DFT results

SnHfRb2Cs6O8 in No. 4; HSE06 hybrid DFT; calculated band gap 4.0 eV
In16O17 in No. 8; r2SCANh; calculated band gap 1.9 eV